Q: What does the RPA on formation and cohesion (on r2SCAN's orbitals) give for MgO3Si ilmenite?
A: The E_f (RPA) is -3.04 eV/atom and the RPA cohesive energy is 5.68 eV/atom.
As measured, it has a formation enthalpy of -1509 kJ/mol (akimotoite, 298 K).